Calculated properties

## CrTiNbN3 [P-3m1, no. 164]
DFT-PBEsol results
D(E) averaged from about 0.4 eV below to about 0.4 eV above EF: 0.465 states/eV per atom
spin polarization near EF: 1.73 %
maximum atom-resolved spin moment: 2.137 Bohr magnetons

## SnSi5C6 [Cm], -3% biaxial strain in the (001) plane, other dimensions held
DFT-PBE results
average electron effective mass: 0.29 m0

## GaAlAsSb [P3m1]
PET-MAD-S 1.6 (machine-learned potential) results
elastic tensor component C44: 27.65 GPa
Poisson's ratio (Hill): 0.258
Vickers hardness (empirical model): 4.903 GPa
polycrystalline P-wave velocity: 4.622 km s⁻¹
polycrystalline transverse sound velocity: 2.640 km s⁻¹
θD^el: 294.3 K

## NbW2 [I4/mmm, no. 139]
PET-OMAD-S (machine-learned potential) results
G_Hill: 90.85 GPa
polycrystalline Young's modulus (Hill): 242.2 GPa
elastic tensor component C11: 373.6 GPa
elastic tensor component C12: 179.5 GPa
elastic tensor component C13: 178.6 GPa
elastic tensor component C33: 354.9 GPa

## TiTaSiGe [Pmmn, no. 59], +2.4% equibiaxial strain in (100)
DFT-r2SCAN results
lattice parameter a: 3.527 Å
b-axis length: 4.744 Å
c-axis lattice parameter: 7.702 Å
calculated density: 8.491 g/cc
mean distance to the closest neighbouring atom: 2.576 Å
distance from silicon to the closest atom in its first coordination shell: 2.543 Å

## Ba2HfSnTe6 [P-3m1, no. 164], pressure: 3 GPa
MACE-MPA-0 (machine-learned potential) results
average volume per atom: 32.1 A^3/atom

## Ti4AlC2As [P-6m2, no. 187], uniaxial strain ε = +2% along [1-100]
DFT-r2SCAN results
⟨ε⊥⟩: -0.582 %

## CaZnO2 [P3m1, no. 156]
HSE06@PBE results
computed VBM–CBM gap: 3.12 eV

## Ta2W2Se7Te [P1], +2.4% uniaxial strain along [001]
r2SCAN+D3(BJ) results
strain-induced change in total energy: 3.937 meV/atom
uniaxial tensile stress (negative in compression): 2.988 GPa

## PtPdBr8 [Imm2, no. 44]
RPBE results
D(E) averaged from about 0.2 eV below to about 0.2 eV above EF: 1.044 states/eV per atom
G_Hill: 5.49 GPa
polycrystalline Young's modulus (Hill): 14.71 GPa
Poisson's ratio (Hill): 0.339
polycrystalline P-wave velocity: 2.085 km s⁻¹
polycrystalline transverse sound velocity: 1.029 km s⁻¹

## Sc2GaAlO6 [R3, no. 146]
SCAN results
computed minimum direct energy gap: 5.436 eV

## Al5P2As3 [Cm]
DFT-PBEsol results
average volume per atom: 21.9 A^3/atom

## Ga2SeS, 2D slab
HSE06@PBE results
computed VBM–CBM gap: 2.89 eV

## ZrTi2N3 [Immm, no. 71], uniaxial strain ε = -2% along [010]
optB88-vdW results
D(E) averaged from about 0.2 eV below to about 0.2 eV above EF: 0.419 states/eV per atom
strain-induced change in total energy: 6.876 meV/atom
uniaxial tensile stress (negative in compression): -10.54 GPa

## Ge6O [P-31c, no. 163]
DFT-PBEsol results
enthalpy of formation: 0.05 eV/atom

## Sr2OBr2 [Cmmm, no. 65]
DFT-PBE results
average electron effective mass: 0.35 m0